formula & symmetry & theory & remark & formation energy referenced to the P4/nmm phases of CaRuB and CaRuC [meV/atom] \\
\hline
Ca$_4$Ru$_4$B$_3$C & I4mm & LDA & doubtful: it includes the strain energy of another functional's geometry & -1.101 \\
Ca$_4$Ru$_4$BC$_3$ & I4mm & SCAN & doubtful: it includes the strain energy of another functional's geometry & -7.848 \\